DFT results

At the BEEF-vdW level, neutral Sr on the La site (SrLa) (site 2 of 3) in SrLa3Au4 [P4/mmm] (32 atoms/cell) shows an average DOS within approximately ±0.4 eV of the Fermi level of 0.845 states/eV per atom. According to LDA+SOC, a Rh substitutional on Pt (RhPt) in Pt2Si3 [P6_3/mmc] (x_Rh = 25%) has an average DOS within approximately ±0.4 eV of the Fermi level of 0.275 states/eV per atom. At the LDA level, Ti2NiAs [P-1] shows an average DOS within approximately ±0.4 eV of the Fermi level of 0.879 states/eV per atom. According to HSE03, neutral Ta on the Nb site (Ta_Nb) (site 1 of 5) in TaNb5V2C4 [Pm] (24 atoms/cell) has an average DOS within approximately ±0.4 eV of the Fermi level of 0.325 states/eV per atom. At the r2SCAN level, CaMg6Cu6 [P6/mmm] shows an average DOS within approximately ±0.4 eV of the Fermi level of 0.400 states/eV per atom. According to PBEsol, a neutral O interstitial in SrMgRh4 [F-43m] (24-atom cell) has an average DOS within approximately ±0.4 eV of the Fermi level of 1.056 states/eV per atom. At the MS1 level, Fe3In [P63/mmc] shows an average DOS within approximately ±0.4 eV of the Fermi level of 0.583 states/eV per atom, a DOS spin polarization near EF of -28.31 % and a largest local magnetic moment (spin contribution) of 2.590 μB. At the r2SCAN level, neutral Ni on the Au site (NiAu) in Ni3AuC [Pm-3m] (35 atoms/cell) (remark: doubtful) shows an average DOS within approximately ±0.4 eV of the Fermi level of 0.801 states/eV per atom and a net spin magnetic moment per cell of 5.558 μB. According to r2SCAN+SOC, neutral Pd on the Pt site (PdPt) in PtPd4Cu3 [Pmma] (32 atoms/cell) has an average DOS within approximately ±0.4 eV of the Fermi level of 0.848 states/eV per atom. According to HSE06, an O substitutional on C (OC) in Nb8CN4 [P4/mmm] (site fraction 1/4) has an average DOS within approximately ±0.4 eV of the Fermi level of 0.473 states/eV per atom. According to HSE06, W2As3 [C2/m] has an average DOS within approximately ±0.4 eV of the Fermi level of 0.254 states/eV per atom. At the PBEsol level, Zr4Pd2Bi5Sb [Fmm2] shows an average DOS within approximately ±0.4 eV of the Fermi level of 0.596 states/eV per atom and an energy relative to the composition-weighted average of Zr2PdSb3 and Zr2PdBi3 in their P-4m2 forms of 11.45 meV/atom. At the v2-sregTM level, V6MnCo [P4/mmm] shows an average DOS within approximately ±0.4 eV of the Fermi level of 0.879 states/eV per atom. At the r2SCAN+D3(BJ) level, the neutral S self-interstitial (S_i) in Hf3ZrS7Te [Pm] (24 atoms/cell) (remark: doubtful: the average over energy may be far from the value at the Fermi level itself, and can even change the other way) shows an average DOS within approximately ±0.4 eV of the Fermi level of 0.114 states/eV per atom. According to HSE06, a S substitutional on C (SC) (next to 3 Nb, 1 Ta and 2 Ti) in TiNb4TaC6 [P1] (site fraction 1/18) has an average DOS within approximately ±0.4 eV of the Fermi level of 0.263 states/eV per atom. According to HSE06, Au3Ag4In5 [Cm] has an average DOS within approximately ±0.4 eV of the Fermi level of 0.242 states/eV per atom. According to GAM, Al substituting for Ge (6-fold site) in HfGe2 [C2/c] (1 in 20) has an average DOS within approximately ±0.4 eV of the Fermi level of 0.289 states/eV per atom. According to PBEsol, Ge substituting for In in HfCoPtIn [R3m] (1 in 8) has an average DOS within approximately ±0.4 eV of the Fermi level of 0.527 states/eV per atom, a DOS spin polarization near EF of -0.36 %, a net spin magnetic moment per cell of 0.162 μB and a largest local magnetic moment (spin contribution) of 1.212 μB. At the HSE12s level, neutral Y on the In site (YIn) in Y3InN2 [P6_3/mmc] (36 atoms/cell) shows an average DOS within approximately ±0.4 eV of the Fermi level of 0.417 states/eV per atom. At the OFR2 level, NiPtAg4Cu10 [Pm] shows an average DOS within approximately ±0.4 eV of the Fermi level of 0.399 states/eV per atom. According to rVV10, a Cu substitutional on Ta (CuTa) (site 2 of 2) in tantalum triselenide [P2_1/m] (site fraction 1/8) has an average DOS within approximately ±0.4 eV of the Fermi level of 0.252 states/eV per atom. According to r2SCAN+SOC, a Pb substitutional on In (PbIn) (site 3 of 5) in In5N3P2 [Cm] (site fraction 1/15) has an average DOS within approximately ±0.4 eV of the Fermi level of 0.102 states/eV per atom. According to r2SCAN, W substituting for Zr in Zr6PtIn [Pm-3] (1 in 24) has an average DOS within approximately ±0.4 eV of the Fermi level of 0.901 states/eV per atom. According to PBEsol, an In substitutional on Nb (InNb) in Heusler NbCo2Al [Fm-3m] (site fraction 1/8) has an average DOS within approximately ±0.4 eV of the Fermi level of 0.563 states/eV per atom, a DOS spin polarization near EF of 12.12 %, a net spin magnetic moment per cell of 13.77 μB and a largest local magnetic moment (spin contribution) of 0.955 μB.